| Crystal | Space group | Theory | Result |
|---|---|---|---|
| ScMnRuAl | F-43m | r²SCAN with spin–orbit coupling | orbital moments (spins along [1 −1 1], Mn) 0.021 μB; orbital moments (spins along [1 −1 1], Ru) -0.003 μB; orbital moments (spins along [110], Mn) 0.021 μB; orbital moments (spins along [110], Ru) 0.001 μB |
| TiFeAl | Pnma | r²SCAN with spin–orbit coupling | orbital moments (spins along a, Ti) -0.016 μB; orbital moments (spins along a, Fe) 0.042 μB; orbital moments (spins along c, Ti) -0.018 μB; orbital moments (spins along c, Fe) 0.053 μB |
| Rb2GdYS4 | P-3m1 | r²SCAN with spin–orbit coupling | orbital moments (spins along [0.06 0.12 1], Gd) 0.018 μB; orbital moments (spins along a, Gd) 0.017 μB |
| FeGaF6 | R-3 | r²SCAN with spin–orbit coupling | orbital moments (spins along [0.03 1 0], Fe) 0.011 μB; orbital moments (spins along [1 0.47 0.35], Fe) 0.011 μB |